Formula & Space group & Method & Result \\
\hline
Mg2P2Se6 & R-3, #148 & r²SCAN+rVV10 & volumetric mass density 4.06 g/cm^3; energy above the lowest-energy combination of other phases -94 meV per atom; cohesive energy 3.42 eV/atom \\
LaZrTa3O11 & C222_1, #20 & r2SCAN meta-GGA & volumetric mass density 7.30 g/cm^3; cohesive energy 7.44 eV/atom \\
La3GaI3 & I4_132, #214 & r²SCAN+rVV10 & volumetric mass density 5.60 g/cm^3; energy above the lowest-energy combination of other phases -25 meV per atom; cohesive energy 4.20 eV/atom; D(EF) 0.45 per eV per atom \\
ZnAlAsS & R3m, #160 & r2SCAN meta-GGA & volumetric mass density 3.89 g/cm^3; energy above the lowest-energy combination of other phases 3 meV per atom; cohesive energy 3.52 eV/atom \\